EAM (force field) gives Ag1 Co9 Cu2 (space group P-1, No. 2) (P-1 order with 67% unlike pairs) a bulk modulus B0 of 153 GPa.

r2SCAN predicts that ordered Sn0.5Si0.5O2 (space group F-43m, No. 216) has an atomic volume of 22.3 Å³ per atom.

PET-OMat-S (machine-learned potential) gives In6Al2O (space group Fm-3m) a second-order elastic constant C11 of 36.13 GPa, a second-order elastic constant C12 of 42.78 GPa and a second-order elastic constant C44 of -15.09 GPa.

PBEsol gives ordered Ba0.5Sr0.5ZrO3 (space group R3m, No. 160) (at 5 GPa) an atomic volume of 14.0 Å³ per atom.

r2SCAN gives Ni2 Pd3 Pt4 (space group Immm, No. 71) an atomic volume of 14.3 Å³ per atom.

PBEsol gives Pt3 V1 Zn2 (space group P4/mmm, No. 123) a lattice parameter a of 2.765 Å, a unit cell dimension c of 10.95 Å, a density of 15.22 g cm⁻³ and an avg. NN distance rNN of 2.656 Å.

PBEsol predicts that Ag1 Cu4 Ga2 Li1 S8 (space group Amm2, No. 38) (-2% biaxial strain in the (010) plane) has an atomic volume of 18.1 Å³ per atom.

LDA gives SrRu2GeAs (space group Cm) (remark: doubtful: it includes the strain energy of another functional's geometry) a formation energy per atom of -0.60 eV atom⁻¹.

PBEsol gives Al2 Co4 Cr1 Ni1 (space group R-3m, No. 166) a polycrystalline transverse sound velocity of 3.171 km s⁻¹ and a ΘD (elastic) of 475.6 K.

r2SCAN gives Ca2 Mn1 O3 (space group Immm, No. 71) (remark: doubtful) an average electron effective mass of 1.03 mₑ.

TASK predicts that In2Te2S3 (space group C2/m) has a direction-averaged hole mass mh (harmonic mean) of 0.273 mₑ.

SCAN gives NaLuRhSb (space group P-43m) a density of states within about 0.4 eV of the Fermi energy of 0.334 states/eV per atom.